Calculated properties

| crystal | symmetry | system | functional | remark | result |
|---|---|---|---|---|---|
| zinc-blende GaAs | F-43m | Si on As's site next to Zn on Ga's site, charge -1, spin 1/2, about C3v symmetry, nucleus: Ga with 4 As at 2.45 to 2.46 Å, 6.18 Å from the atom with the most spin, mean of 3 alike | DD-PBE0 on HSE06 geometries | - | Voronoi spin population of the atom 0.015 electrons |
| 2H polytype of WSe₂ (P63/mmc) with vanadium replacing 12.5% of the tungsten (2.0×10²¹ dopant atoms per cm³) | - | bulk layered structure, periodically repeated neutral impurities, r2SCAN+rVV10 lattice of the pure host, spin-orbit coupling not included | LAK on r2SCAN+rVV10 geometries | not checked against measurements; the sampled k-points may miss some valleys | ε_v − ε_F for the undoped host with a jellium background at matched hole concentration 0.478 eV |
| the gas-phase protolysis Rh(C2H4)2Cp + CH3CH2OH → Rh(CH3CH2O)(C2H4)2 + CpH | - | - | transition-state theory with Eckart tunneling on PW6B95-D3(BJ)//ωB97X-D3(BJ) | the same calculation in ωB97M-V missed its lab check on rates | log10 of the high-pressure-limit rate constant (cm³ molecule⁻¹ s⁻¹) at 100 °C -34.5; log10 of the high-pressure-limit rate constant (cm³ molecule⁻¹ s⁻¹) at 200 °C -30.5; log10 of the high-pressure-limit rate constant (cm³ molecule⁻¹ s⁻¹) at 300 °C -27.9; log10 of the high-pressure-limit rate constant (cm³ molecule⁻¹ s⁻¹) at 400 °C -26.1 |
| parallel-plate capacitor of wurtzite-type Al₀.₆₇Sc₀.₃₃N(0001) with both W(110) plates grounded | - | 8 cation planes thick, ordered alloy with zigzag chains of the rarer cation, bcc W strained to fit the film, abrupt single-domain model, with 1 N added for each outermost cation at its top interface, at the top electrode | PBEsol on r2SCAN+rVV10 geometries | the same calculation in r2SCAN+rVV10 missed its lab check; an electrode reconstructed; includes any change in the interface's bonding | change in the interfacial barrier E_C − E_F on ferroelectric switching (P away from minus toward the electrode) 0.37 eV |
| the reaction Al(Me-amd)(C2H5)2* → Al(C2H5)2* + Me-amd* on Al/Ru-terminated RuAl(110) | - | Me-amd: N,N'-dimethylacetamidinate | RPBE//rev-vdW-DF2 | the reactant is unbound in this method, so this means little | forward activation barrier from the adsorbed reactant 0.10 eV |
| scission of surface-bound CCCHCHCO into surface-bound CHCHCC and CO on Ir(100) | - | - | harmonic transition-state theory on r2SCAN+rVV10//rev-vdW-DF2 | the same calculation in rev-vdW-DF2 missed its lab check on barriers | decadic logarithm of the forward rate coefficient in s⁻¹ at 200 °C 10.4; decadic logarithm of the forward rate coefficient in s⁻¹ at 300 °C 10.9; decadic logarithm of the forward rate coefficient in s⁻¹ at 400 °C 11.2; log10 k_b (s⁻¹ per site, unit coverages) at 300 °C 0.8 |
| reaction Ru(EtCp)(dmpd)* → Ru(dmpd)* + (EtCp)* on Ru(10-15) precovered with 5.9 NH per nm² | - | 1.69 nm² cell, dmpd: 2,4-dimethylpentadienyl | harmonic transition-state theory on RPBE//rev-vdW-DF2 | the layer rearranges into a higher form than its reference, and a lower one may exist; the barrier may be far too high, as the path may not begin at the reactant's lowest pose; the saddle has no imaginary mode on a rigid slab; the search may have missed a lower arrangement of the layer; may be too fast, as any rise to the separated fragments isn't counted; the reactant is unbound in this method, so this means little | decadic logarithm of the forward rate coefficient in s⁻¹ at 200 °C 1.2; decadic logarithm of the forward rate coefficient in s⁻¹ at 300 °C 3.3; decadic logarithm of the forward rate coefficient in s⁻¹ at 400 °C 4.7 |
| α-cristobalite SiO2(101) with 4.9 F per nm² | - | etch step (*O)SiF3 + HF(g) + NH3(g) → *OH + NH3(g) + SiF4(g) (HF breaking the last Si-O back bond, with NH3 as the proton's relay; once the site has reacted with 2 HF), 1.63 nm² cell | HSE06-D3(BJ)//r2SCAN+rVV10 with a CCSD(T) cluster correction | not checked against measurements | overall reaction energy (isolated reactants to isolated products) -0.17 eV; adsorbed product complex energy with respect to the isolated reactants -1.11 eV; total desorption energy of the two gaseous products 0.94 eV |
| cubic BN | F-43m | pair made of carbon substituting for nitrogen and a vacancy on the boron sublattice (C_N–V_B), charge 0, spin 1, about C3v symmetry, nucleus: B with 4 N at 1.53 to 1.58 Å, 1.53 Å from the atom with the most spin, mean of 3 alike | r2SCAN on HSE06 geometries | - | Voronoi spin population of the atom -0.008 electrons |
| ordered Hf₀.₅Zr₀.₅O₂ | Pc | pair made of aluminum substituting for zirconium and tungsten substituting for hafnium (Al_Zr–W_Hf), polar orthorhombic phase, Hf and Zr in alternate (001) planes, charge 0, spin 1/2, about C1 symmetry, nucleus: Zr with 7 O at 2.03 to 2.31 Å, 3.45 Å from the atom with the most spin | DD-PBE0 on HSE06 geometries | hardly checked against measurements for such a metal; the isotropic part lacks core polarization | Zr-91 spin-dipolar hyperfine constant A_dip (A∥ = A_iso + 2A_dip) -0.55 MHz |
| wurtzite GaN | P63mc | Li on Ga's site next to Mg on Ga's site, net spin 2 μB at charge -1 and 1 μB at charge -2 | HSE06 + one-dimensional multiphonon theory | the pair isn't bound at some charges; from an extrapolated curve; near or past the s-wave limit, so it only shows fast capture; such values missed their lab check badly, and real capture can be far faster | direct multiphonon hole capture cross-section at 300 K, charge state -2 1.8e-13 cm²; direct multiphonon hole capture cross-section at 150 K, charge state -2 2.5e-13 cm²; direct multiphonon hole capture cross-section at 450 K, charge state -2 1.7e-13 cm²; C_p (300 K, direct multiphonon capture, defect charge q = -2 before capture) 1.8e-06 cm³/s; E_a(σ_p) near 300 K, q = -2 before capture -0.01 eV |
| MgO(100) at zero adsorbate coverage | - | ligand transfer O* + SOF2 → O-SOF* + F*, which hands F to a top Mg atom (originally bonded to 5 O), lateral cell area of 1.41 nm² | rev-vdW-DF2//r2SCAN+rVV10 | not checked against measurements | pre-reaction adsorption energy, negative for a bound state -1.52 eV; ΔE_rxn (separated reactants → product, most favourable site found) -0.97 eV |
| luzonite Ga₀.₇₅Al₀.₂₅As | P-43m | platinum interstitial defect (Ptᵢ), ordered alloy | r2SCAN with HSE06 band edges | a lower state may be missing | q_max (stable charge states) 1 e; lowest charge state that is stable 0.00 e |
| the reaction Al(CH3CH(CH2)CH3)2(EtCp)* → Al(CH3CH(CH2)CH3)2* + (EtCp)* on Al-terminated Ni2Al3(10-11) | - | - | harmonic transition-state theory on optB88-vdW//rev-vdW-DF2 | the same calculation in rev-vdW-DF2 missed its lab check on barriers | log10 k_b (s⁻¹ per site, unit coverages) at 300 °C 5.2; log10 of the reaction probability per incident gas molecule at 300 °C 0.0 |
| AlN (wurtzite), Mg content 8.33% and Ti content 8.33% of cation sites | - | (0001)-oriented film at +2% epitaxial strain, biaxial, one Al₄₀Mg₄Ti₄N₄₈ special quasirandom structure, uniform switching through the hexagonal layered (h-BN-type) phase | DFT-PBEsol | not checked against measurements | ferroelectric switching energy barrier 152.5 meV per formula unit; relative energy of the reversed state (initial state = 0, dopants not redistributed) 5.1 meV per formula unit; spontaneous polarization P_s (half the switched charge along c) 116.5 μC/cm² |
| atomic H on the Si-terminated ZrSi2(021) surface | - | axes c < a < b, the most weakly bound atom of an adsorbed layer of 9.8 H atoms/nm² (6 per cell), with the others left on the surface, most stable site | rev-vdW-DF2 | - | largest H-induced displacement of a host atom (all H atoms in the cell combined) 0.31 Å; energy cost of the host-lattice distortion caused by all H atoms in the cell together 0.70 eV |
| aqueous conversion of [Ga(C2H3O2)3(H2O)3] (octahedral, singlet, ligand bound by 3 carboxyl O) to [Ga(C2H3O2)3(H2O)] (octahedral, singlet, ligand bound by 5 carboxyl O) | - | balanced by liquid water; ligand, in any protonation state: acetate | PBE0-D3(BJ)/SMD//B3LYP-D4 with no outer waters | not checked against measurements | ΔG° at 25 °C 3.5 kJ mol⁻¹ |
| amorphous indium gallium oxide with an atomic In:Ga ratio of 1:1 | - | O atom (of those within 4 Å) whose 1s level changes most at an O vacancy holding one H (charge -1; with two electrons trapped on metals) | LAK on r2SCAN geometries | such values missed their lab check; a learned potential made the glass; some sites may ionize in a larger cell; some sites aren't minima in HSE06; some sites include a lasting rearrangement of the glass; most sites are probably less stable than at charge +1 | site-averaged magnitude of C_Q for ¹⁷O (33 sites) 3.60 MHz; 33-site minimum of the magnitude of C_Q = eQV_zz/h for O-17 1.40 MHz; highest absolute value of C_Q(¹⁷O) across 33 sites 5.40 MHz; standard deviation (1σ) of the magnitude of the ¹⁷O quadrupolar coupling constant C_Q over 33 sites 1.16 MHz; mean abs(C_Q) of ¹⁷O bonded to 2 In and 1 Ga (10 sites) 4.12 MHz; mean abs(C_Q) of ¹⁷O over 4 sites coordinated by 3 In 3.67 MHz |
| orthorhombic NiSi | Pnma | As-F complex (substitutional As and off-center substitutional F on two Si sites), MnP type, 96-site supercell, r = 2.76 Å (lattice-site distance 3.16 Å), 2 common host neighbours, F has 3 Ni nearest neighbours | DFT (r2SCAN) | - | shortest fluorine-nickel distance 2.01 Å; offset Δr(F) from the lattice site 0.55 Å |
| the gas-phase dissociative electron attachment e⁻ + Ti(OMe)3(OSiMe3) → Ti(OMe)2(OSiMe3) + OCH3⁻ | - | - | B2GP-PLYP-D3(BJ)//ωB97X-D3(BJ) | not checked against measurements | thermochemical threshold at 0 K 2.71 eV |
| Pt3 cluster adsorbed on clean RuO₂(110) | - | no reaction with the surface | DFT-PBEsol | the same calculation in r2SCAN+rVV10 missed its lab check; the slab's magnetism may be an artefact | energy change on going from the flat-lying to the heaped or upright form 0.33 eV |
| initially bare rutile SnO2(110), after replacing 1.6 O per nm² by S | - | reaction O(surface) + 1/2 S2(g) → S(surface) + 1/2 O2(g), lateral cell area of 1.29 nm² | RPBE//r2SCAN+rVV10 | not checked against measurements; sensitive to the slab's thickness | cumulative average reaction energy up to this coverage, starting from zero 1.09 eV |
| Mo(CH₂CHCHCH₂)₃* → Mo(CH₂CHCHCH₂)₂(CH₂CHCCH₂)* + H* on Mo(110) with 11.4 × 10¹⁴ H atoms/cm² present beforehand | - | simulation cell of 1.75 nm² in the surface plane | rev-vdW-DF2 | - | C-H separation at the saddle point for the dissociating bond 1.69 Å; rigid-slab imaginary frequency at the first-order saddle point, given as a positive number 811 cm^-1; net Bader charge of the adsorbate at the transition state -2.31 e; zero-point energy correction to the forward activation energy -0.13 eV |
| BBr₃ + CH₃CH(CH₃)OH → BBr₂OCH(CH₃)₂ + HBr (gas-phase protonolysis) | - | - | ωB97M-V//ωB97X-D3(BJ) | - | ΔH_rxn at 298 K -87.2 kJ mol⁻¹; reaction free energy ΔG at 100 °C and 1 bar -79.1 kJ mol⁻¹; reaction free energy ΔG at 200 °C and 1 bar -76.3 kJ mol⁻¹; reaction free energy ΔG at 300 °C and 1 bar -73.5 kJ mol⁻¹; reaction free energy ΔG at 400 °C and 1 bar -70.6 kJ mol⁻¹ |
| gas-phase dissociative ionization e⁻ + MoOCl(OiPr) → MoOCl⁺ + OiPr + 2 e⁻ | - | - | CCSD(T)//ωB97X-D3(BJ) | not checked against measurements; some of this molecule's thresholds have a large triples correction | thermochemical threshold at 0 K 12.64 eV |
| hydrolytic cleavage of the aluminum–arsenic bond of the AlAs model compound Al(OH)₂(H₂O)-AsH₂ by H2O in an aqueous medium | - | hydrolyzed in pure water, 3 more waters included explicitly | r2SCAN-D4/SMD//B3LYP-D4 | this method missed its lab check; the change with temperature is unreliable; the metal has fewer neighbors than in many solids, so may react far more easily than its film; the metal may hold too few waters; ωB97M-V's barriers on metals are below measured ones | log10 of the pseudo-first-order Eyring rate constant per bond in s⁻¹ at 80 °C in pure water 7.5; log10 of the pseudo-first-order Eyring rate constant per bond in s⁻¹ at 160 °C in pure water 8.5 |
| P42/nmc tetragonal ZrO₂ containing 6.25% calcium and 12.5% niobium on the metal sites | - | zero pressure, one Zr₂₆Nb₄Ca₂O₆₄ SQS | r2SCAN+rVV10 | - | mass density ρ 5.893 g/cm^3 |
| atomic Cl adsorbate on Si-terminated Mo₃Si(110) with a preadsorbed Si density of 5.9 per nm² | - | simulation cell of 1.35 nm² in the surface plane | optB88-vdW//rev-vdW-DF2 | the same calculation in rev-vdW-DF2 missed its lab check on clean surfaces | adsorption energy, with more negative values meaning stronger binding -3.00 eV; adsorption energy relative to that on the clean surface (positive = destabilized) 0.31 eV |
| bare GaP(110) | - | reaction H2Se(g) → SeH* + H* (dissociative adsorption; SeH goes to the Ga atom and H to the P atom) at two bonded surface atoms (bare Ga and bare P), periodic cell with a 1.25 nm² cross section | RPBE//r2SCAN+rVV10 | not checked against measurements | adsorption energy prior to reaction (negative values indicate binding) -0.33 eV; relative energy of the product (non-interacting reactants taken as zero) -0.77 eV |
| amorphous In-Zn oxide (In:Zn = 1:3) | - | Zn atom (bonded to 4 O at 1.94 to 1.99 Å), defect-free, quenched sample 6 | DFT (r2SCAN) | such values missed their lab check; a learned potential made the glass | ⁶⁷Zn quadrupole coupling C_Q (eQV_zz/h) -12.0 MHz; electric field gradient asymmetry parameter 0.28 |
| wurtzite AlN | P6₃mc | pair made of zirconium substituting for aluminum and a hydrogen interstitial defect (Zr_Al–Hᵢ), q = -1, point group Cs | HSE06 at r2SCAN's lattice | - | average H–Al bond length over 2 bonds to the defect H 1.779 Å |
| H interstitial in 1:1:1 (In:Ga:Mg) amorphous In-Ga-Mg oxide | - | 154-atom model no. 5 | DD-PBE0 | a learned potential made the glass; the activation energy is too high, to judge by measurements on In-Ga-Zn oxides | effective long-range hopping barrier with the deepest site as energy zero, charge +1 1.99 eV |